Computed values

Task: estimate the r2SCAN result for the Σ11 (441)/(-2-25)[1-10] asymmetric tilt grain boundary in fcc Cu (remark: a lower structure may exist; may depend on the cell's size).
Answer: nearest-neighbor Cu-Cu distance (shortest) 2.35 Å